Calculated properties

Within DFT (r2SCAN), interstitial C near the SiO2/4H-SiC interfaces on both polar faces (model 3) (1.9 Å into the 4H-SiC from interface 1, the Si face, (0001), of 4H-SiC against SiO2, bonded to 1 C + 2 Si at charge +2, bonded to 4 Si at charge -2, Fermi level at the VBM of 4H-SiC, against graphite) (remark: one site in one model; its depth differs with its charge; not checked against measurements) is found to have a formation energy of the defect with charge q = +2 of 4.44 eV and a formation energy of the defect with charge q = +1 of 4.73 eV. Within DFT-PBEsol, S diffusion along the coincidence interface of Ir(111) with bcc Ta(110) (matched at 6:5 surface cells, rotated by 19.5°, Ta strained by 0.8% and -1.3%) (remark: the same calculation in r2SCAN missed its lab check; an idealized interface; metastable, as the host can rebuild around the defect; may depend on the cell's width; the defect probably lies lower away from the interface) is found to have a minimum activation energy over directions, referenced to bulk diffusion of -2.45 eV and a lowest grain-boundary diffusion activation energy relative to bulk, including the segregation energy of -4.00 eV. diffusion of the pair of substitutional Mg and a vacancy on Al sites in bulk L12 Al3Sc was studied in DFT-PBEsol (remark: not checked against measurements), where its energy barrier for migration equals 1.02 eV. The band of the bend of OH bonded to Si (mixed with the Si-O stretch of OH bonded to Si; umbrella of SiH3 bonded to O; the 2nd highest in wavenumber of 3 such; one mode per cell) at the reacting site after the step O-H* + SiH3(NiPr2) → O-SiH3* + HNiPr2 on amorphous SiO2 with a surface OH density of 4.1 nm⁻² (1.5 nm² cell) was studied in rev-vdW-DF2 (remark: not checked against measurements; one small patch, and a learned potential made the glass; the product may have lower forms), where its infrared intensity I_⊥ (per cell, field perpendicular to the surface plane) equals 160 km/mol. Within one-shot HSE06 on r²SCAN+rVV10 orbitals and geometries, a free-standing (101) film of 6 cation layers cut from tetragonal (P42/nmc) ZrO2 (indexed on a 3.6 × 3.6 × 5.2 Å cell, bare, doped with 1 Nb for Zr and 1 N for O per 45 Å² cell, dopants in the second cation layer) (remark: the same calculation in r2SCAN+rVV10 missed its lab check) is found to have a Nb segregation energy relative to the central layer of the film, negative for favorable segregation of -0.181 eV per Nb. Within DFT (r2SCAN), interstitial F in CoSi2 (Fm-3m) (most stable site, F next to 2 Si, host Co displaced off the lattice sites, F taken from HF with release of H2) (remark: not checked against measurements) is found to have a solution energy E_sol excluding zero-point energy of 2.10 eV and a solution energy E_sol including zero-point energy of 2.03 eV. A C atom (in C6H18AlN3; bonded to 3 H and N; C-N 1.49 Å; one of 2 alike) of reacted Al(NMe2)3 (inserted into a surface Ge-Si bond) on H/Si0.5Ge0.5(100)-(2×1) with two H per dimer, one on each atom (coverage 0.82 per nm²) was studied in r²SCAN ΔSCF on r²SCAN+rVV10 geometries (remark: its lab check passed, but had no case like this; one random arrangement of the alloy; other products may be lower), where its C 1s binding energy (referenced to the vacuum level of the adsorbate-free surface, calibrated to one measured line) equals 290.62 eV. Within rev-vdW-DF2, Al(CH3)I2 on the Al/Cu-terminated (101) facet of the θ phase of CuAl2 (remark: this method missed its lab check; some starts fell apart, so it may be short-lived) is found to have a ΔE_ads (negative for stable adsorption) of -1.68 eV and a reaction energy to form it from solid aluminum and gaseous CH4, HI and H2 of -2.98 eV. An O atom (bonded to 1 Ga and 2 Zn; 2.97 Å from the defect) at an O vacancy (charge 0; the missing O was bonded to 1 Ga and 3 Zn; nearest metals Zn at 1.6 Å, Zn at 1.6 Å, Zn at 1.9 Å, Ga at 2.2 Å and Ga at 3.2 Å) in a-GaZnO (Ga:Zn = 1:1) was studied in HSE06 on r²SCAN geometries (remark: such values missed their lab check; a learned potential made the glass), where its C_Q (e²qQ/h) of ¹⁷O equals 4.53 MHz. Within LAK on r²SCAN geometries, the Ia-3 phase of In2O3 with cerium incorporated at 3.12% of its indium sites (9.5×10²⁰ dopants per cm³) (periodic array of neutral dopants, site beside 6 O, at the undoped r2SCAN lattice, site symmetry 2, no spin-orbit coupling) (remark: not checked against measurements; another form is close in energy, and other methods may prefer it; dopant states pin the Fermi level, so the carrier count is an estimate) is found to have a projection of the CBM state onto Ce of 0.4 % and a difference in conduction band edge energy between spin channels (minority minus majority) of 0.001 eV. the reactant complex of the gas-phase ligand exchange WBr5 + Al(C2H5)3 → W(C2H5)Br4 + Al(C2H5)2Br (doublet) was studied in ωB97M-V//ωB97X-D3(BJ) (remark: not checked against measurements; strong spin-orbit coupling is left out), where its enthalpy relative to the separated reactants at 298 K equals -41.7 kJ/mol. the gas-phase dissociation PH2(hmds)⁺ → PH(hmds)⁺ + H (hmds: bis(trimethylsilyl)amido) was studied in ωB97M-V//ωB97X-D3(BJ) (remark: not checked against measurements), where its dissociation energy (T = 0 K) equals 1.99 eV.